DFT results

ordered Mg₀.₇₅Hg₀.₂₅S (space group P4̄3m)
functional: HSE06, with r2SCAN's spin-orbit correction
calculated photodiode band gap: 2.97 eV

zinc indium telluride (space group P2/m)
functional: HSE06, with r2SCAN's spin-orbit correction
calculated photodiode band gap: 0.94 eV

pyrite-type germanium dioxide
functional: HSE06, with r2SCAN's spin-orbit correction
calculated photodiode band gap: 3.05 eV

BiSbTeSe2 (space group R3m)
functional: HSE06, with r2SCAN's spin-orbit correction
calculated photodiode band gap: 0.36 eV

zinc beryllium telluride Zn₃BeTe₄ (space group P4̄3m)
functional: HSE06, with r2SCAN's spin-orbit correction
calculated photodiode band gap: 2.50 eV

sodium zinc molybdenum oxide Na₂Zn₁₁Mo₁₂O₄₈ (space group P1)
functional: HSE06, with r2SCAN's spin-orbit correction
calculated photodiode band gap: 5.11 eV

cerium hafnium oxide CeHf₇O₁₆ (space group P1), wavelength: 248, thickness: 2000, diameter: 80, bias: 5, gap: HSE06, bands: semilocal, electron mobility: 1
functional: HSE06, with r2SCAN's spin-orbit correction
remark: with an input set by hand
calculated photodiode band gap: 3.74 eV

periclase (magnesium oxide), wavelength: 355, thickness: 2000, diameter: 80, bias: 5, gap: G0W0, bands: semilocal
functional: G0W0@r2SCAN, without spin-orbit coupling
calculated photodiode band gap: 8.12 eV

1T-zirconium disulfide
functional: HSE06, with r2SCAN's spin-orbit correction
calculated photodiode band gap: 1.67 eV

orthorhombic strontium zirconate (space group Pnma)
functional: HSE06, with r2SCAN's spin-orbit correction
calculated photodiode band gap: 5.30 eV

sulvanite copper niobium selenide (space group P4̄3m)
functional: HSE06, with r2SCAN's spin-orbit correction
calculated photodiode band gap: 2.15 eV

BaCa₂MgSi₂O₈ (space group P3̄)
functional: HSE06, with r2SCAN's spin-orbit correction
calculated photodiode band gap: 7.01 eV

CuTiPS₅ (space group P1̄)
functional: HSE06, without spin-orbit coupling
calculated photodiode band gap: 1.43 eV

strontium selenogallate (space group Cccm)
functional: HSE06, with r2SCAN's spin-orbit correction
calculated photodiode band gap: 2.74 eV

strontium phosphide SrP₂ (space group P2₁/c)
functional: HSE06, with r2SCAN's spin-orbit correction
calculated photodiode band gap: 1.39 eV

cobalt tin telluride Co₂Sn₃Te₃ (space group R3̄)
functional: HSE06, with r2SCAN's spin-orbit correction
calculated photodiode band gap: 1.04 eV

lanthanum platinum iodide LaPtI (space group P2₁3), wavelength: 530, thickness: 600, diameter: 10, bias: 0.5, gap: HSE06, bands: semilocal
functional: HSE06, with r2SCAN's spin-orbit correction
calculated photodiode band gap: 2.29 eV

potassium zinc oxide K₂ZnO₂ (space group Ibam), wavelength: 320, thickness: 2000, diameter: 50, bias: 3, gap: HSE06, bands: semilocal
functional: HSE06, without spin-orbit coupling
calculated photodiode band gap: 3.71 eV

LiBa₄CuO₄(CO₃)₂ (space group I4̄2m)
functional: HSE06, with r2SCAN's spin-orbit correction
calculated photodiode band gap: 2.75 eV

zinc-blende cadmium sulfide
functional: HSE06, with r2SCAN's spin-orbit correction
calculated photodiode band gap: 2.18 eV

yttrium platinum bromide YPtBr (space group P3̄m1), wavelength: 530, thickness: 600, diameter: 10, bias: 0.5, gap: HSE06, bands: semilocal
functional: HSE06, with r2SCAN's spin-orbit correction
calculated photodiode band gap: 1.10 eV

wollastonite (calcium metasilicate) (space group P1̄)
functional: HSE06, without spin-orbit coupling
calculated photodiode band gap: 6.66 eV

orthorhombic Ca2Si (space group Pnma)
functional: HSE06, without spin-orbit coupling
calculated photodiode band gap: 0.68 eV

AgBiP₂S₆ (space group P1̄)
functional: HSE06, with r2SCAN's spin-orbit correction
calculated photodiode band gap: 1.59 eV